HfZr₃C₂N₂ (C2, no. 5)
functional: PBE+rVV10L
mean density of states in a window of roughly ±0.4 eV centred on EF: 0.241 states/eV per atom

BaIn₄Si₃ (P4/mmm, no. 123), As-on-Si substitution (8-fold site), 16.7% As-doped
functional: LDA (VWN)
mean density of states in a window of roughly ±0.4 eV centred on EF: 0.456 states/eV per atom

Hf3VN4 (Cmmm)
functional: PBE
mean density of states in a window of roughly ±0.4 eV centred on EF: 0.355 states/eV per atom
spin polarization P close to the Fermi level: 1.89 %
maximum site-projected spin moment: 1.251 Bohr magnetons

BaPd₂P₂ (P4/mmm, no. 123), La-on-Ba substitution, 25% La-doped
functional: rSCAN
mean density of states in a window of roughly ±0.4 eV centred on EF: 0.294 states/eV per atom

Hf2TiC3 (P-3m1), N substituting for C (next to 3 Hf and 3 Ti), 1 in 12
functional: PW91
mean density of states in a window of roughly ±0.4 eV centred on EF: 0.170 states/eV per atom

PdPtPb₈ (C222, no. 21)
functional: PBEsol
mean density of states in a window of roughly ±0.4 eV centred on EF: 0.498 states/eV per atom
PtPb₄–PdPb₄ mixing energy (Ccce endmembers as reference): 0.671 meV atom⁻¹

Zr₂N (P4₂/mnm, no. 136), Nb-on-Zr substitution, 25% Nb-doped
functional: PBEsol
mean density of states in a window of roughly ±0.4 eV centred on EF: 0.474 states/eV per atom

Ag₃As (P6₃/mmc, no. 194), neutral As interstitial, calculated in a cell of 24 atoms
functional: PBE
mean density of states in a window of roughly ±0.4 eV centred on EF: 0.323 states/eV per atom

ScAuGe (P63mc), neutral Au-on-Sc antisite, 36-atom cell
functional: rev-vdW-DF2
mean density of states in a window of roughly ±0.4 eV centred on EF: 0.253 states/eV per atom

WReO₆ (P4/mmm, no. 123)
functional: PBE
mean density of states in a window of roughly ±0.4 eV centred on EF: 0.162 states/eV per atom

SnGe (Imm2)
functional: LDA
mean density of states in a window of roughly ±0.4 eV centred on EF: 0.091 states/eV per atom

NbNi2Al (Fm-3m), Mo substituting for Nb, 1 in 8
functional: r²SCAN
mean density of states in a window of roughly ±0.4 eV centred on EF: 0.630 states/eV per atom

Ti₃CN₂ (C2/m, no. 12)
functional: PBEsol
mean density of states in a window of roughly ±0.4 eV centred on EF: 0.343 states/eV per atom

WMoCuAl₅ (P4/mmm, no. 123), neutral missing W atom, calculated in a cell of 32 atoms
functional: PBEsol
mean density of states in a window of roughly ±0.4 eV centred on EF: 0.261 states/eV per atom

YAgMg (P31m)
functional: rev-vdW-DF2
mean density of states in a window of roughly ±0.4 eV centred on EF: 0.831 states/eV per atom

PaSO (F-43m), N substituting for S, 1 in 8
functional: PBEsol
mean density of states in a window of roughly ±0.4 eV centred on EF: 1.450 states/eV per atom

Ca₄InBi (P4mm, no. 99), Na-on-Ca substitution (next to 1 Bi, 8 Ca and 4 In), 1 in every 16 substituted
functional: rSCAN
mean density of states in a window of roughly ±0.4 eV centred on EF: 0.572 states/eV per atom

W₃GeSi₅ (Fmm2, no. 42)
functional: LDA
mean density of states in a window of roughly ±0.4 eV centred on EF: 0.153 states/eV per atom

BiSb3Te6 (Cm), neutral Sb vacancy (site 3 of 3), 30-atom cell
functional: PBE+D3
mean density of states in a window of roughly ±0.4 eV centred on EF: 0.221 states/eV per atom

TiSnS₂Te₂ (P3m1, no. 156), neutral missing Ti atom, calculated in a cell of 24 atoms
functional: r²SCAN+D3(BJ)
mean density of states in a window of roughly ±0.4 eV centred on EF: 0.290 states/eV per atom

ZrAs (Fm-3m), neutral Zr interstitial, 32-atom cell
functional: PBE
mean density of states in a window of roughly ±0.4 eV centred on EF: 0.554 states/eV per atom

W₃TaS₇Se (P3m1, no. 156), P-on-S substitution (site 5 of 7), 14.3% P-doped
functional: LDA
mean density of states in a window of roughly ±0.4 eV centred on EF: 0.282 states/eV per atom

Co₃S₄ (Fd3̄m, no. 227)
functional: r²SCAN
mean density of states in a window of roughly ±0.4 eV centred on EF: 0.675 states/eV per atom

L21 Co₂MnGa, neutral antisite Ga on the Co sublattice, calculated in a cell of 32 atoms
functional: r²SCAN
mean density of states in a window of roughly ±0.4 eV centred on EF: 0.552 states/eV per atom
spin polarization P close to the Fermi level: 20.28 %
net μ_spin per cell: 36.92 Bohr magnetons
maximum site-projected spin moment: 2.942 Bohr magnetons

Hf₃CN₂ (C2/m, no. 12), B-on-C substitution, 1 in every 5 substituted
functional: PBEsol
mean density of states in a window of roughly ±0.4 eV centred on EF: 0.237 states/eV per atom

In₃Cu₅O₄ (P2, no. 3)
functional: PBEsol
remark: doubtful
mean density of states in a window of roughly ±0.4 eV centred on EF: 0.188 states/eV per atom

LuPtIn (P6̄2m, no. 189)
functional: LAK
mean density of states in a window of roughly ±0.4 eV centred on EF: 0.525 states/eV per atom

HfNbN₂ (P3m1, no. 156), neutral missing Nb atom, calculated in a cell of 36 atoms
functional: PBE
mean density of states in a window of roughly ±0.4 eV centred on EF: 0.353 states/eV per atom

NbMoN₂ (Pmm2, no. 25)
functional: PBE+rVV10L
mean density of states in a window of roughly ±0.4 eV centred on EF: 0.401 states/eV per atom

Cs₂CuF₆ (Fm3̄m, no. 225)
functional: PBEsol
remark: doubtful
mean density of states in a window of roughly ±0.4 eV centred on EF: 0.342 states/eV per atom
spin polarization P close to the Fermi level: 81.16 %

C₃GeSi₆ (Cm, no. 8)
functional: r²SCAN+SOC
remark: doubtful
mean density of states in a window of roughly ±0.4 eV centred on EF: 0.162 states/eV per atom

Cu (Fm-3m)
functional: PBE+U
mean density of states in a window of roughly ±0.4 eV centred on EF: 0.200 states/eV per atom